zincblende SiGe was studied in GFN1-xTB (tight binding), where its theoretical band gap Eg equals 0.34 eV. Experiment gives Si0.5Ge0.5 (alloy, amorphous) an optical gap of 1.43 eV (film, hydrogenated a-Si,Ge:H, about 50 at.% Ge, magnetron sputtered, Tauc plot).

Ba2ZrTaO6 (Fm-3m) was studied in r²SCAN (remark: doubtful: the cell and its end members may not have kept one structure), where its BaZrO3–BaTaO3 mixing energy (Pm-3m endmembers as reference) equals -4.430 meV per atom.

The (110) facet of tetragonal Mo2Cr (I4/mmm, no. 139) (8.7 Å thick) was studied in rVV10 (remark: doubtful: it includes the strain energy of another functional's geometry), where its γ_surf equals 3.02 J m⁻².

The (11-20) surface of PtSeTe (P3m1) (3.9 Å film) was studied in PET-OMat-S (machine-learned potential), where its γ_surf equals 0.47 J m⁻².

The (10-10) facet of hexagonal MoN (P63/mmc, no. 194) (9.8 Å thick) was studied in GGA-PBEsol, where its mean density of states in a window of roughly ±0.2 eV centred on EF equals 0.484 states/eV per atom.

Within r²SCAN+D4, the (100) facet of α-CdSO4 (6.6 Å thick) is found to have a conduction band minimum below the vacuum level of 4.48 eV.

Within r²SCAN, the (110) facet of orthorhombic TiVGe4 (F222, no. 22) (6.4 Å thick) is found to have a vacuum work function of 4.49 eV.

Within GGA-PBE, the (110) surface of AuInSn (I4mm) (9.3 Å film) is found to have a mean distance to the closest neighbouring atom of 2.859 Å, a height difference between the highest and lowest nuclei in the film of 7.540 Å and a shortest interatomic distance of 2.835 Å.

W at the Ti position in tetragonal BeTiNi2 (P4/mmm, no. 123) (doped with 25% tungsten) was studied in GGA-PBEsol, where its unit-cell edge length a equals 2.590 Å, its unit cell dimension c equals 6.372 Å, its ⟨d⟩ from the doped site to its 12 NNs equals 2.608 Å and its per-atom volume change ΔV/V0 equals 0.021 %.

The (100) facet of monoclinic NbCr3C4 (C2/m, no. 12) (14.4 Å thick) was studied in GGA-PBE, where its γ_surf equals 2.36 J m⁻².

The (100) facet of tetragonal IrCoNiSi6 (I4mm, no. 107) (7.7 Å thick) was studied in SevenNet-l3i5 (machine-learned potential), where its γ_surf equals 1.31 J m⁻².

Within GGA-PBE, the (100) facet of orthorhombic SrZrAg2Ga2 (Imm2, no. 44) (6.4 Å thick) is found to have a γ_surf of 1.03 J m⁻².

Within PW91, the (11-20) facet of wurtzite MgTe (P63mc, no. 186) (6.8 Å thick) is found to have a γ_surf of 0.34 J m⁻².

A neutral Si vacancy (site 1 of 2) in tetragonal HfSnSi2O8 (I-4m2, no. 119) (36-atom cell, μi = μi(pure element)) was studied in GGA-PBE, where its formation energy equals 14.69 eV.

Within GGA-PBEsol, monoclinic Cd5Hg2ZnSe8 (Cm, no. 8) is found to have a unit-cell edge length a of 15.81 Å, a unit cell dimension b of 4.264 Å, a unit cell dimension c of 14.79 Å and a cell angle beta (conventional cell) of 117.9 °.

Within EAM (force field), the (110) facet of B2 WMo (13.3 Å thick) is found to have a γ_surf of 2.39 J m⁻².

Within GGA-PBEsol, Sb at the Ge position in trigonal SnGe (P-3m1, no. 164) (on 1 of 18 sublattice sites) is found to have an energy of substitution of 0.27 eV.

The (001) facet of orthorhombic CaC2 (Cmcm, no. 63) (9.5 Å thick) was studied in GGA-PBE, where its theoretical band gap Eg equals 0.18 eV.

Within GGA-PBE, a neutral Zn vacancy (site 1 of 2) in monoclinic MgCd2Zn3O6 (C2, no. 5) (36 atoms per supercell) is found to have a total spin moment per cell of 1.946 μ_B and a largest on-site spin moment of 0.238 μ_B.

Within rev-vdW-DF2, a sheet of NiClI (R3m) (2 layers) is found to have a mean distance to the closest neighbouring atom of 2.534 Å, a thickness between the outermost atoms of 8.911 Å and a mean interlayer distance of 6.090 Å.

Within GGA-PBEsol, the (11-20) facet of trigonal CaCuAlSb2 (P3m1, no. 156) (6.6 Å thick) is found to have an ionisation energy of 4.02 eV.

Within DFT-LDA, a neutral C interstitial in WMoC2 (Pmm2) (32-atom cell, from the pure elements) (remark: doubtful: it includes the strain energy of another functional's geometry) is found to have a formation energy of 4.05 eV.

H at the O position in rutile (TiO2) (on 1 of 16 sublattice sites) was studied in GGA-PBEsol (remark: doubtful), where its total spin moment per cell equals 0.281 μ_B and its largest on-site spin moment equals 0.035 μ_B.

Within GGA-PBE, the (010) facet of hexagonal Mg3ZnIn2 (P-62m, no. 189) (19.9 Å thick) is found to have a vacuum work function of 3.65 eV.